First-principles data

CdCuF4 (I4/mcm), Ag substituting for Cu, 1 in 4 / r2SCAN+rVV10 / theoretical gap between filled and empty levels 1.020 eV
Sn3GeO8 (Immm), neutral Sn vacancy (site 2 of 2), 24-atom cell / hybrid DFT (HSE06) / theoretical gap between filled and empty levels 0.248 eV / net spin moment of the cell 4 μB / largest spin moment on one atom 0.559 μB
ordered In0.5Ga0.25Al0.25Sb (Pm, no. 6), neutral Sb_i center, 32-site supercell / DFT (LDA) / theoretical gap between filled and empty levels 0.000 eV
InAl2Sb3 (indium aluminum antimonide) (P3m1, no. 156), neutral Sb_In center, 24-site supercell / DFT (PBEsol) / theoretical gap between filled and empty levels 0.068 eV